Simulation summary

1. Sc5GaTe4 in I4/m, neutral Te vacancy, 30-atom cell, from the pure elements: DFT-HSE06 (remark: doubtful: it includes the strain energy of another functional's geometry) energy of formation 3.90 eV
2. Hg2Zn3S3Se2 in R3m, rhombohedral, neutral zinc self-interstitial (Zn_i), cell size N_atoms = 40: DFT-r2SCAN largest atomic shift in the host crystal 0.177 Å
3. In5GaP3As3 in Pm, Cd substituting for In (site 2 of 5), 1 in 10: DFT-r2SCAN substitution energy 0.94 eV
4. hcp Ru in P6_3/mmc, hexagonal: DFT-r2SCAN lattice parameter a 2.706 Å, lattice parameter c 4.271 Å [observed: a = 2.7, c = 4.27 Å]
5. Zr4SnPN2 in P-6m2, hexagonal: r²SCAN+rVV10 electronic density of states near the Fermi level (within about 0.2 eV) 0.314 states/eV per atom
6. MgZr6N in P-1: vdW-DF-cx electronic density of states near the Fermi level (within about 0.4 eV) 0.988 states/eV per atom
7. B2NP in Pmc2_1, orthorhombic, (110) face, 5.0-Å-thick slab: PBEsol+D3(BJ) (remark: doubtful: it includes the strain energy of another functional's geometry) surface formation energy 0.67 J/m^2
8. MgCd3Hg3Te7 in Cm, monoclinic, selenium dopant on a tellurium site (SeTe) (site 2 of 7), sublattice concentration 1/21: PBE0 calculated largest E_g near the Fermi energy 1.296 eV, calculated E_gap (HOMO-LUMO) 1.296 eV